Computed values

| Formula | Method | Remark | Result | expt. |
|---|---|---|---|---|
| cubic aluminum(111)/cubic beryllium sulfide (100) interface, lattice match 2 | r2SCAN+rVV10 | this method failed a lab check: work of separation | work of separation W_sep 0.803 J m⁻² | - |
| I41/amd YSi2(001) on P63/mmc MoS2(0001) | r2SCAN+rVV10 | - | shortest film–substrate distance 2.86 angstrom; interfacial dipole energy -0.108 eV | - |
| Cu(111) on ZrO2(001) (baddeleyite structure) | r2SCAN+rVV10 | - | interlayer distance at the interface 1.72 angstrom | - |
| cubic LaPd3(100)/tetragonal gold(I) bromide (001) interface | r2SCAN+rVV10 | - | shortest film–substrate distance 2.62 angstrom; interfacial dipole energy -2.15 eV | - |
| cubic lanthanum monotelluride (100)/trigonal samarium oxysulfide (0001) interface | r2SCAN+rVV10 with HSE06 band edges | this method failed a lab check: a barrier's change between two metals on one substrate; 4f levels left out | n-type Schottky barrier 0.654 eV; p-type Schottky barrier 3.28 eV | - |
| tetragonal pentatungsten trisilicide (110)/orthorhombic aluminum titanate (010) interface | r2SCAN+rVV10 with HSE06 band edges | this method failed a lab check: a barrier's change between two metals on one substrate | n-type Schottky barrier 0.438 eV; p-type Schottky barrier 4.28 eV | - |
| cubic hafnium nitride (100)/orthorhombic cadmium uranate (010) interface | r2SCAN+rVV10 with HSE06 band edges | this method failed a lab check: a barrier's change between two metals on one substrate | n-type Schottky barrier 0.602 eV; p-type Schottky barrier 2.90 eV | - |
| tetragonal titanium aluminide (101)/orthorhombic magnesium orthosilicate (100) interface | r2SCAN+rVV10 | this method failed a lab check: work of separation | work of separation W_sep 1.09 J m⁻² | - |
| P63/mmc Re(10-10) on P63/mmc MnBi(10-11) | r2SCAN+rVV10 | - | work of separation W_sep 2.97 J m⁻²; shortest film–substrate distance 2.52 angstrom; work function difference (Re minus MnBi) 1.29 eV | - |
| cubic LaNi2(100)/cubic magnesium sulfide (100) interface | r2SCAN+rVV10 | - | shortest film–substrate distance 2.51 angstrom; interfacial dipole energy 0.289 eV | - |
| monoclinic neodymium metaborate (10-1)/cubic silicon(110) interface, lattice match 3 | r2SCAN+rVV10 | - | work of separation W_sep 0.605 J m⁻²; shortest film–substrate distance 1.72 angstrom; interfacial dipole energy -1.94 eV | - |
| P63/mmc Ti3AlC2(0001) on C2/c Y2MoO6(010) | r2SCAN+rVV10 | this method failed a lab check: work of separation | work of separation W_sep 3.85 J m⁻² | - |
| cubic sodium(110)/tetragonal nickel fluoride (110) interface | r2SCAN+rVV10 | this method failed a lab check: work of separation | work of separation W_sep 1.36 J m⁻² | - |
| monolayer MoSSe (S side down) on Sb(0001) | r2SCAN+rVV10 with HSE06 band edges | this method failed a lab check: a barrier's change between two contacts, against spectra | n-type Schottky barrier 0.166 eV; p-type Schottky barrier 1.78 eV | - |
| hexagonal hafnium(0001)/tetragonal strontium tungstate (001) interface, lattice match 2 | r2SCAN+rVV10 | - | shortest film–substrate distance 2.04 angstrom; interfacial dipole energy 1.52 eV | - |
| cubic TaIr3(110)/cubic ruthenium monosilicide (110) interface | r2SCAN+rVV10 with HSE06 band edges | this method failed a lab check: a barrier's change between two metals on one substrate | n-type Schottky barrier 0.407 eV; p-type Schottky barrier 0.290 eV | - |
| orthorhombic FeSi2 | r2SCAN meta-GGA | - | calculated E_gap 0.96 eV | band gap = 0.85 eV (β, direct, approximate) |
| PbFI/In2Se3-oct vdW heterojunction | r2SCAN+rVV10 with HSE06 band edges | - | conduction band offset ΔEc (positive if lower in In2Se3-oct) 1.15 eV | - |
| WSi2N4 on GaTe | r2SCAN+rVV10 with HSE06 band edges | this method failed a lab check: barrier for holes | valence band offset ΔEv (positive if lower in WSi2N4) 0.0853 eV | - |
| trigonal MgBe2N2(10-11)/titanium dioxide (100) (P42/mnm) interface | r2SCAN+rVV10 | - | work of separation W_sep 1.16 J m⁻²; shortest film–substrate distance 1.59 angstrom; interfacial dipole energy -1.58 eV | - |
| WSeTe/indium monoselenide vdW heterojunction | r2SCAN+rVV10 with HSE06 band edges | this method failed a lab check: barrier for holes | valence band offset ΔEv (positive if lower in WSeTe) -1.73 eV | - |
| hexagonal Zr5Ge3(0001)/rhombohedral alumina(0001) interface | r2SCAN+rVV10 | - | shortest film–substrate distance 2.28 angstrom; interfacial dipole energy -0.0240 eV | - |
| perovskite HfCaO3 | r2SCAN meta-GGA | - | shear modulus 101 GPa; Young's modulus E 253 GPa | - |
| hexagonal gallium nitride (10-10)/rhombohedral Sr3P2O8(0001) interface | r2SCAN+rVV10 | - | work of separation W_sep 0.850 J m⁻²; shortest film–substrate distance 1.98 angstrom; interfacial dipole energy 3.92 eV | - |